1. clean (111) facet of Cu, reaction [C2H3O2]* + HfI4 → I* + [C2H3O2]HfI3* at a full inhibitor layer of acetic acid (bound by AcOH → C2H3O2* + ½ H2; 6.7 per nm²), 1.48 nm² cell, gas at 10 Pa: transition-state theory on optB88-vdW//r2SCAN+rVV10 (remark: not checked against measurements; the top may be a constrained point on the way into the layer; with estimated vibrations) activation energy for reaction out of the adsorbed state from the Arrhenius equation at 250 °C 0.36 eV, base-10 logarithm of the unimolecular rate constant from the adsorbed state in s⁻¹ at 250 °C 10.3, log10(forward TOF / s⁻¹) at 250 °C, without the back reaction 0.9
2. amorphous In-Ga-Zn-O (In:Ga:Zn = 1:1:2), In atom (bonded to 5 O at 2.04 to 2.30 Å), defect-free, quenched sample 4: HSE06 on r2SCAN geometries (remark: such values missed their lab check, which had only other elements; a learned potential made the glass) ¹¹⁵In quadrupole coupling C_Q (eQV_zz/h) 341 MHz
3. reaction Al(CH2CHCH2)(N(CH3)2)2* → Al(N(CH3)2)2* + CH2CHCH2* on Al/Co-terminated CoAl(110): r2SCAN+rVV10//rev-vdW-DF2 (remark: this method puts whole depositions too far uphill; the program warned about an electronic state; the slab's lower magnetic state isn't used) reaction energy with each species adsorbed separately -0.21 eV
4. clean cubic TaN(100) in a distorted geometry, O atom (in OH; bonded to H, and to Ta of the surface) of reacted H2O (split into OH (on Ta) and H (on N)), coverage 0.65 per nm²: r2SCAN+rVV10 (remark: the thin slab distorts; the surface is metastable, as it has a lower form; other products may be lower) d(O–H) 0.96 Å, O–Ta bond length to the surface 1.93 Å, perpendicular height above the outermost heavy atom of the adsorbate-free substrate 1.4 Å
5. clean TiN(100) surface, ordered monolayer of the phosphonic acid C8H19O3P (R-PO(OH)2 → RPO3* + H2, R = octyl), 3.2 molecules per nm², 2 per cell: rev-vdW-DF2 number of gauche defects in the tails 0 per cell, avg. no. of bonds to substrate 3 per molecule, mean d(O_mol–Ti_surf) 2.01 Å
6. gas-phase DI process e⁻ + TaCl$_{4}$(OCH$_{2}$CF$_{3}$) → 2e⁻ + TaCl$_{4}$⁺ + OCH$_{2}$CF$_{3}$: r2SCAN-D4//ωB97X-D3(BJ) (remark: not checked against measurements) thermochemical threshold at 0 K 11.01 eV
7. InGaZnO$_{4}$ (P2/m), Hf$_\text{In}$–O$_\text{i}$ center, with its cations ordered, in its lowest form at each charge: DFT-HSE06 (remark: the supercell may bias an open shell's anisotropy; it may have changed its form; not checked against measurements) (+2/+1) charge transition level above the VBM at +2% biaxial strain in the (001) plane 0.340 eV
8. single W adatom on Si(100)-(2×1):Cl (1 Cl per Si dimer atom): HSE06+D3(BJ)//r2SCAN+rVV10 (remark: the same calculation in r2SCAN+rVV10 missed its lab check on metal adatoms; the adatom is metastable, as it's lower once it enters or rearranges the surface; it lies within the top layers, so is no ordinary adatom) E$_{ad}$, free-atom reference (negative for exothermic adsorption) -3.707 eV
9. amorphous In-Ga-Zn-O (In:Ga:Zn = 2:1:3), O atom (bonded to 4 In; 3.93 Å from the defect) at an O vacancy (charge 0; the missing O was bonded to 1 In, 1 Ga and 2 Zn; nearest metals Ga at 1.7 Å, In at 1.9 Å, Zn at 2.0 Å, Zn at 2.6 Å and Ga at 2.8 Å): DFT-r2SCAN (remark: not checked against measurements; a learned potential made the glass; it may ionize in a larger cell; with the core hole its sign may differ) initial-state contribution to the O 1s binding energy shift from the average over O atoms in the defect-free film -0.06 eV, ΔE$_{B}$(O 1s, initial state) with respect to the same site in the defect-free cell -0.12 eV
10. gaseous SbEt, name: ethylantimony: ωB97M-V//ωB97X-D3(BJ) (remark: not checked against measurements) first vertical ionization energy 7.84 eV, adiabatic ionisation energy 7.76 eV, EA_v 1.00 eV, adiabatic EA 1.06 eV, vertical photodetachment energy of the anion 1.04 eV
11. MoCl* → Mo* + Cl* on Mo(110): rev-vdW-DF2 (remark: this method puts whole depositions too far uphill) reaction energy with each species adsorbed separately -0.30 eV
12. monoclinic Ga$_{2}$O$_{3}$, V$_\text{Ga}$–H$_\text{i}$ center, charge -2, on the Ga site with 4 O at 1.84 to 1.87 Å, the Ga site with 4 O at 1.84 to 1.87 Å and the Ga site with 4 O at 1.84 to 1.87 Å, atom: Ga with 6 O at 1.94 to 2.02 Å, part of the defect: r2SCAN ΔSCF (remark: such values missed their lab check, which had only other elements) Ga 2p binding energy minus its site-averaged value in the defect-free lattice -0.74 eV, initial-state component of the Ga 2p XPS chemical shift, referenced to the mean of all gallium sites in the defect-free crystal -0.75 eV, screening contribution to the Ga 2p binding-energy shift vs. the gallium site average in the pristine crystal 0.01 eV
13. bare a-HfO$_{2}$, reaction MoO2Cl2 → MoO2Cl* + Cl* at a full inhibitor layer of butanethiol (bound by BuSH → C4H9S* + H*; 0.8 per nm²), 1.19 nm² cell, gas at 10 Pa: transition-state theory on optB88-vdW//r2SCAN+rVV10 (remark: not checked against measurements; an unconfirmed saddle; one patch of a glass that a learned potential made; the product can fall back, so it assumes a further step that takes 1 s; with estimated vibrations) log10(r$_{net}$ / s⁻¹) per site at 250 °C, competing reactions neglected 1.0, log10(r$_{net}$ / s⁻¹) per site at 400 °C, competing reactions neglected 1.1, log10(r$_{net}$ / s⁻¹) per site at 550 °C, competing reactions neglected 0.2
14. elementary step cyclo[CH$_{2}$CH$_{2}$CH$_{2}$CH$_{2}$CH$_{2}$]* → cyclo[CH$_{2}$CH$_{2}$CH$_{2}$CH$_{2}$CH]* + H* on the Al/Sc-terminated Al$_{3}$Sc(111) surface: optB88-vdW//rev-vdW-DF2 (remark: the same calculation in rev-vdW-DF2 missed its lab check) forward activation barrier from the adsorbed reactant 1.14 eV, transition-state energy referenced to the vapor-phase reactant 0.62 eV
15. SiCl$_{2}$(ads) on Ti$_{5}$Si$_{3}$(0001) with Si/Ti termination: rev-vdW-DF2 (remark: this method missed its lab check; the program warned about an electronic state; some starts fell apart, so it may be short-lived) chemisorption or physisorption energy (negative if bound) -3.59 eV, E$_{form}$ (ref. HCl(g), SiH$_{4}$(g), H$_{2}$(g)) -3.79 eV
16. reaction Ru(tmm)(CO)3* → Ru(tmm)(CO)2* + CO* on Al-terminated RuAl(100), tmm: trimethylenemethane: r2SCAN+rVV10//rev-vdW-DF2 (remark: this method puts whole depositions too far uphill; a bond is so stretched that an adsorbate may be little more than its pieces) reaction energy with each species adsorbed separately -1.40 eV
17. gas-phase reaction cyclo[C(CH3)(SiH3)CHCHCHCH] → cyclo[CH(CH3)CHCHCHCH] + SiH2: rev-vdW-DF2//PBE0-D3(BJ) (remark: not checked against measurements) Δ$_{r}$H(298 K) 241.1 kJ mol⁻¹
18. a 3-layer stack of MoS2 in AbA BcB CaC stacking, sites lettered from the bottom, anions in capitals: HSE06 on r2SCAN+rVV10 geometries (remark: not checked against measurements) layer-resolved CBM weight (layer 2, numbered bottom to top) 0.00 %, layer-resolved CBM weight (layer 3, numbered bottom to top) 0.00 %
19. gaseous GaMe2(NHMe): PBE0-D3(BJ) Ga-C bond distance, center to ligand 1.956 Å, Ga-N bond distance, center to ligand 1.818 Å, central Ga atomic charge from intrinsic atomic orbitals 0.92 e, QTAIM atomic charge q(Ga) at the central atom 1.41 e
20. Cu_4 on clean W-terminated WC(0001), lowest form found, unreacted with the surface: RPBE (remark: the same calculation in r2SCAN+rVV10 missed its lab check) E$_{b}$/n relative to isolated adatoms (positive = attractive) 0.14 eV, adatom detachment energy (one atom, final state an isolated adatom) 0.21 eV, formation energy per atom relative to the bulk metal 0.00 eV, E$_{bind}$ per atom, free-atom reference (positive = stable) 3.04 eV, reaction energy for dissociation into adsorbed fragments of 2 and 2 atoms 0.53 eV
21. amorphous In-Ga-Zn oxide (In:Ga:Zn = 3:1:2), O atom (bonded to 1 In, 1 Ga and 2 Zn; 2.79 Å from the defect) at an O vacancy (charge +2; the missing O was bonded to 1 In and 3 Zn; nearest metals Zn at 2.2 Å, In at 2.3 Å, Zn at 2.5 Å, Zn at 2.5 Å and Zn at 3.4 Å): DFT-r2SCAN (remark: not checked against measurements; a learned potential made the glass; without the cell's charged background, about 0.2 eV higher per unit of positive charge; with the core hole its sign may differ) initial-state contribution to the O 1s binding energy shift from the average over O atoms in the defect-free film 0.31 eV, ΔE$_{B}$(O 1s, initial state) with respect to the same site in the defect-free cell 0.47 eV
22. dissociative electron ionisation of an isolated MnOBr molecule giving neutral MnO, Br⁺ and 2 outgoing electrons: B2GP-PLYP-D3(BJ)//ωB97X-D3(BJ) (remark: not checked against measurements) thermochemical threshold at 0 K 15.06 eV
23. amorphous Ga-Zn-O with Ga:Zn = 2:1, Ga atom (with a share of the trapped electrons; neighbours O at 1.84, 1.88 and 2.00 Å; nearest metal Zn at 2.49 Å; 2.49 Å from the defect) at interstitial H (charge -1; as a hydroxyl; nearest metals Ga at 2.5 Å, Ga at 2.5 Å, Zn at 2.6 Å, Zn at 2.7 Å and Ga at 3.1 Å): HSE06 ΔSCF on r2SCAN geometries (remark: not checked against measurements; a learned potential made the glass; metals trap two of the electrons, and in HSE06 such forms are almost never as stable as charge +1; includes a lasting rearrangement of the glass; without the cell's charged background, about 0.2 eV higher per unit of positive charge) Ga 2p core-level binding energy shift relative to the Ga average in the defect-free film -0.33 eV
24. clean GaN (11-20), reaction Be (adatom) + Ga (top layer) → Be (top layer) + Ga (adatom) (an adatom's exchange into the top layer), 1.14 nm² cell: transition-state theory on RPBE//r2SCAN+rVV10 (remark: not checked against measurements) log10[k(700 °C)/s⁻¹] 9.9, log10[k(900 °C)/s⁻¹] 10.5, log10[k(1100 °C)/s⁻¹] 10.9
25. amorphous In-Ga-Zn-O (In:Ga:Zn = 2:1:1), O atom (bonded to 2 In, 1 Ga and 1 Zn at 1.87 to 2.54 Å), defect-free, quenched sample 3: DFT-r2SCAN (remark: such values missed their lab check; a learned potential made the glass) ¹⁷O quadrupole coupling C_Q (eQV_zz/h) 3.41 MHz, η (EFG) 0.71
26. Ru (P6$_{3}$/mmc), freestanding 1.17 nm thick membrane with (10-10) surface orientation, made, 10 atomic layers, both faces Ru-terminated and cut 0.78 Å above the next layer, with 8.7 N atoms/nm² adsorbed in an ordered layer on the top face, 300 K, current along [1-210]: RPBE on rescaled r2SCAN geometries (remark: not checked against measurements; functionals differ widely on its moments) width-normalized ballistic conductance 17.8 G₀/nm, ballistic conductance per unit area 1.17 ×10¹⁵ S/m², per-area ballistic conductance ratio (G/A)/(G/A)_bulk 0.813, conductivity relative to bulk at the same constant relaxation time 0.560, majority-spin ballistic conductance fraction G$_{maj}$/(G$_{maj}$ + G$_{min}$) 50 %, ballistic conductance relative to the clean film along the same crystal direction 0.872
27. amorphous In-Ga-Zn-O (In:Ga:Zn = 2:3:1), nearest metal to an H on metal at an O vacancy holding one H (charge +1): HSE06 ΔSCF on r2SCAN geometries (remark: not checked against measurements; a learned potential made the glass; some sites include a lasting rearrangement of the glass) 1σ spread of the Ga 2p core-level binding-energy shift over 6 sites where that atom is Ga 0.17 eV
28. aqueous cleavage of the In-O bond of In(OH)2(H2O)-OZn(OH)(H2O)2 (a cluster model of an oxide of In, Ga, Zn or Sn, such as IGZO or ITO) by HF, 3 further explicit waters, etchant at 1 mol/L, a path on which the metal first binds the new group: ωB97M-V/C-PCM//B3LYP-D4 (remark: this method missed its lab check; the change with temperature is unreliable; the metal has fewer neighbors than in many solids, so may react far more easily than its film; the metal may hold too few waters; ωB97M-V's barriers on metals are below measured ones; forms with a further bridge, which can be much lower, were left out) log10 of the Eyring rate constant per bond (s⁻¹) at 80 °C and 1 M etchant 5.8
29. NbP (I4$_{1}$md), freestanding 0.67 nm thick membrane with (100) surface orientation, made, 4 atomic layers: RPBE on rescaled r2SCAN geometries (remark: this method missed its lab check on elements' work functions) work function 4.54 eV
30. a free-standing (011) film of 8 cation layers cut from polar orthorhombic (Pca21) Hf0.5Zr0.5O2, polar axis c, Hf and Zr in alternate planes, with 3 × (O replaced by 2 F) on each face per 37 Å² cell: r2SCAN+rVV10 (remark: not checked against measurements) effective coordination number in cation layer 1, counted from the positively polarized surface 5.7, effective coordination number in cation layer 2, counted from the positively polarized surface 7.2, effective coordination number in cation layer 3, counted from the positively polarized surface 6.7, effective coordination number in cation layer 4, counted from the positively polarized surface 6.7, effective coordination number in cation layer 5, counted from the positively polarized surface 6.5, effective coordination number in cation layer 6, counted from the positively polarized surface 6.5
31. Σ3 (112)[1-10] symmetric tilt CSL boundary in CsCl-type NiAl with Al substituted by Zr, one solute atom per 0.80 nm²: RPBE (remark: not checked against measurements) min E$_{seg}$ vs. substitutional solute in bulk NiAl (E$_{seg}$ < 0: segregation favored) -0.14 eV
32. IrSi(011) slab with one Al atom substituted at the Ir site 0.8 Å below its Si-terminated surface, axes b < a < c: rev-vdW-DF2 (remark: this method missed its lab check on pure metals) Al_Ir defect formation energy with chemical potentials from solid Al and solid Ir -0.01 eV